With LAK on r²SCAN geometries, we obtain for a Ga atom (bonded to 4 O; 3.03 Å from the defect) at an O vacancy (charge 0; the missing O was bonded to 2 In and 1 Ga; nearest metals In at 1.8 Å, In at 2.3 Å, Ga at 2.6 Å, Ga at 3.0 Å and Ga at 3.3 Å) in amorphous phase of In-Ga-Zn-O with 3:2:1 cation stoichiometry (remark: such values missed their lab check; a learned potential made the glass; it may ionize in a larger cell) a ⁷¹Ga C_Q of -10.3 MHz.
With DFT (r2SCAN), we obtain for a Ga atom (bonded to 4 O; 3.38 Å from the defect) at an O vacancy (charge +2; the missing O was bonded to 1 In and 3 Zn; nearest metals Zn at 1.9 Å, Zn at 2.1 Å, In at 2.6 Å, Zn at 2.9 Å and Ga at 3.3 Å) in a-InGaZnO₄ obtained at a quenching rate of 270 K ps⁻¹ (remark: such values missed their lab check; a learned potential made the glass; includes a lasting rearrangement of the glass) a ⁷¹Ga C_Q of 31.7 MHz and an EFG asymmetry parameter η of 0.26.
With HSE06 on r²SCAN geometries, we obtain for a Ga atom (bonded to 4 O; to 5 O without the defect; 2.26 Å from the defect) at an O vacancy (charge 0; the missing O was bonded to 3 Ga; nearest metals Ga at 1.5 Å, Ga at 1.6 Å, Ga at 2.3 Å, In at 3.1 Å and Ga at 3.4 Å) in amorphous In-Ga oxide (In:Ga = 1:5) (remark: such values missed their lab check; a learned potential made the glass) a ⁷¹Ga C_Q of 22.6 MHz.
With DFT (r2SCAN), we obtain for a Ga atom (bonded to 4 O; 3.87 Å from the defect) at interstitial H (charge +1; as a hydroxyl; nearest metals Zn at 2.3 Å, Zn at 2.3 Å, In at 2.6 Å, In at 2.9 Å and In at 3.0 Å) in amorphous phase of In-Ga-Zn-O with 3:1:2 cation stoichiometry (remark: such values missed their lab check; a learned potential made the glass) a ⁷¹Ga C_Q of -15.6 MHz and an EFG asymmetry parameter η of 0.70.
Calculations on a Ga atom (neighbours O at 1.84, 1.84 and 1.88 Å; H at 1.55 Å; nearest metal Zn at 3.01 Å; 1.55 Å from the defect) at an O vacancy holding one H (charge -1; as H on metal; the missing O was bonded to 2 Ga and 2 Zn; nearest metals Ga at 1.4 Å, Ga at 1.7 Å, Ga at 2.1 Å, Ga at 3.0 Å and Ga at 3.6 Å) in amorphous Ga-Zn mixed oxide with a molar Ga-to-Zn ratio of 5:1 with HSE06 on r²SCAN geometries (remark: such values missed their lab check; a learned potential made the glass; metals trap two of the electrons, and in HSE06 such forms are almost never as stable as charge +1; the sign means little, as η is near 1) yield a ⁷¹Ga C_Q of 21.0 MHz and an EFG asymmetry parameter η of 0.90.
Calculations on a Ga atom (bonded to 4 O; 2.80 Å from the defect) at interstitial H (charge -1; as a hydroxyl; nearest metals Ga at 2.3 Å, Zn at 2.5 Å, Ga at 2.8 Å, Zn at 2.8 Å and Ga at 2.9 Å) in amorphous phase of In-Ga-Zn-O with 1:3:2 cation stoichiometry with HSE06 on r²SCAN geometries (remark: such values missed their lab check; a learned potential made the glass; metals trap two of the electrons, and in HSE06 such forms are almost never as stable as charge +1; the sign means little, as η is near 1) yield a ⁷¹Ga C_Q of 23.2 MHz.
Calculations on a Ga atom (bonded to 4 O; 3.42 Å from the defect) at an O vacancy holding one H (charge +1; as H on metal; the missing O was bonded to 1 In and 2 Ga; nearest metals Ga at 1.8 Å, In at 2.2 Å, Ga at 2.9 Å, Ga at 3.4 Å and Ga at 3.6 Å) in amorphous phase of In-Ga-Zn-O with 2:3:1 cation stoichiometry with HSE06 on r²SCAN geometries (remark: such values missed their lab check; a learned potential made the glass; includes a lasting rearrangement of the glass) yield a ⁷¹Ga C_Q of 12.3 MHz.
With HSE06 on r²SCAN geometries, we obtain for a Ga atom (with a share of the trapped electrons; neighbours O at 1.86, 1.91 and 1.97 Å; nearest metal Ga at 2.44 Å; 1.61 Å from the defect) at an O vacancy holding one H (charge -1; as H on metal; the missing O was bonded to 3 Ga; nearest metals Ga at 1.5 Å, Ga at 1.6 Å, Ga at 2.1 Å, Ga at 2.7 Å and Ga at 3.4 Å) in amorphous In-Ga-Zn oxide (In:Ga:Zn = 1:4:1) (remark: such values missed their lab check; a learned potential made the glass; metals trap two of the electrons, and in HSE06 such forms are almost never as stable as charge +1) a ⁷¹Ga C_Q of -28.6 MHz and an EFG asymmetry parameter η of 0.76.
Calculations on a Ga atom (bonded to 4 O at 1.83 to 1.96 Å) (the lower in coupling of 2 such) in amorphous In-Ga mixed oxide with a molar In-to-Ga ratio of 1:2 (non-defective cell, melt-quench realization 2) with LAK on r²SCAN geometries (remark: such values missed their lab check; a learned potential made the glass) yield a ⁷¹Ga C_Q of 20.7 MHz.
With HSE06 on r²SCAN geometries, we obtain for a Ga atom (bonded to 4 O; 2.86 Å from the defect) at an O vacancy (charge +2; the missing O was bonded to 1 Ga and 2 Zn; nearest metals Zn at 2.5 Å, Zn at 2.5 Å, Ga at 2.9 Å, Ga at 3.1 Å and Ga at 3.4 Å) in amorphous Ga-Zn mixed oxide with a molar Ga-to-Zn ratio of 1:2 (remark: such values missed their lab check; a learned potential made the glass; includes a lasting rearrangement of the glass) a ⁷¹Ga C_Q of -35.0 MHz.
With LAK on r²SCAN geometries, we obtain for a Ga atom (bonded to 4 O at 1.81 to 1.86 Å) in amorphous In-Ga oxide (In:Ga = 2:1) (defect-free, quenched sample 2) (remark: such values missed their lab check; a learned potential made the glass) a ⁷¹Ga C_Q of 12.8 MHz.
With HSE06 on r²SCAN geometries, we obtain for a Ga atom (bonded to 5 O at 1.89 to 2.01 Å) in a-Ga₂O₃ (non-defective cell, melt-quench realization 1) (remark: such values missed their lab check; a learned potential made the glass) a ⁷¹Ga C_Q of 12.1 MHz.
Calculations on a Ga atom (bonded to 4 O; 3.28 Å from the defect) at an O vacancy holding one H (charge -1; as H on metal; the missing O was bonded to 1 In, 2 Ga and 1 Zn; nearest metals Ga at 1.6 Å, In at 1.8 Å, Ga at 2.1 Å, Zn at 2.6 Å and Zn at 3.6 Å) in amorphous phase of In-Ga-Zn-O with 1:2:1 cation stoichiometry with LAK on r²SCAN geometries (remark: such values missed their lab check; a learned potential made the glass; metals trap two of the electrons, and in HSE06 such forms are almost never as stable as charge +1) yield a ⁷¹Ga C_Q of -9.9 MHz.
Calculations on a Ga atom (bonded to 4 O; 4.00 Å from the defect) at an O vacancy holding two H (charge 0; as two H on metals; the missing O was bonded to 2 In and 1 Ga; nearest metals Ga at 1.9 Å, In at 2.1 Å, In at 2.2 Å, Ga at 3.6 Å and In at 3.7 Å) in amorphous In-Ga mixed oxide with a molar In-to-Ga ratio of 1:1 with HSE06 on r²SCAN geometries (remark: such values missed their lab check; a learned potential made the glass) yield a ⁷¹Ga C_Q of -10.4 MHz.
With DFT (r2SCAN), we obtain for a Ga atom (bonded to 5 O; 3.99 Å from the defect) at an O vacancy holding two H (charge 0; as two H on metals; the missing O was bonded to 1 Ga and 2 Zn; nearest metals Zn at 1.8 Å, Zn at 1.9 Å, Ga at 2.4 Å, Zn at 3.3 Å and Ga at 3.3 Å) in amorphous phase of In-Ga-Zn-O with 1:1:4 cation stoichiometry (remark: such values missed their lab check; a learned potential made the glass) a ⁷¹Ga C_Q of -11.7 MHz and an EFG asymmetry parameter η of 0.09.
Calculations on a Ga atom (bonded to 5 O; to 4 O without the defect; 3.20 Å from the defect) at an O vacancy (charge 0; the missing O was bonded to 1 Ga and 3 Zn; nearest metals Zn at 1.5 Å, Zn at 1.6 Å, Zn at 1.9 Å, Ga at 2.6 Å and Zn at 3.1 Å) in amorphous phase of In-Ga-Zn-O with 1:3:6 cation stoichiometry with HSE06 on r²SCAN geometries (remark: such values missed their lab check; a learned potential made the glass; includes a lasting rearrangement of the glass) yield a ⁷¹Ga C_Q of -12.4 MHz.
With HSE06 on r²SCAN geometries, we obtain for a Ga atom (with a share of the trapped electrons; neighbours O at 1.88, 1.92 and 1.92 Å; nearest metal Ga at 2.56 Å; 1.55 Å from the defect) at an O vacancy (charge 0; the missing O was bonded to 1 In and 2 Ga; nearest metals Ga at 1.5 Å, Ga at 1.6 Å, In at 2.3 Å, Zn at 3.1 Å and Ga at 3.4 Å) in amorphous phase of In-Ga-Zn-O with 1:1:2 cation stoichiometry (remark: such values missed their lab check; a learned potential made the glass) a ⁷¹Ga C_Q of -18.6 MHz and an EFG asymmetry parameter η of 0.57.
Calculations on a Ga atom (bonded to 5 O at 1.86 to 1.97 Å) in amorphous Ga-Zn mixed oxide with a molar Ga-to-Zn ratio of 1:1 (non-defective cell, melt-quench realization 1) with HSE06 on r²SCAN geometries (remark: such values missed their lab check; a learned potential made the glass) yield a ⁷¹Ga C_Q of 13.8 MHz.
Calculations on a Ga atom (bonded to 5 O at 1.85 to 2.28 Å) in amorphous phase of In-Ga-Zn-O with 2:1:1 cation stoichiometry (non-defective cell, melt-quench realization 4) with HSE06 on r²SCAN geometries (remark: such values missed their lab check; a learned potential made the glass) yield a ⁷¹Ga C_Q of 24.5 MHz.
With HSE06 on r²SCAN geometries, we obtain for a Ga atom (bonded to 4 O at 1.82 to 1.90 Å) in amorphous In-Ga-Zn oxide (In:Ga:Zn = 3:1:1) (defect-free, quenched sample 3) (remark: such values missed their lab check; a learned potential made the glass) a ⁷¹Ga C_Q of 30.9 MHz.
With LAK on r²SCAN geometries, we obtain for a Ga atom (bonded to 5 O at 1.82 to 2.02 Å) in amorphous In-Ga-Zn oxide (In:Ga:Zn = 2:2:1) (defect-free, quenched sample 5) (remark: such values missed their lab check; a learned potential made the glass) a ⁷¹Ga C_Q of -9.2 MHz.